Calculated properties

At the HSE06 level, CrRh6Pt [P4/mmm] shows a calculated band gap of 0.00 eV.
According to r²SCAN, Y4Ga3Al [Pmm2] has a calculated band gap of 0.00 eV.
According to HSE06, orthorhombic Ag₅Au₂Bi [Immm] has a calculated band gap of 0.00 eV.
At the HSE06 level, monoclinic AcCrAsO₆ [C2] shows a calculated band gap of 2.80 eV.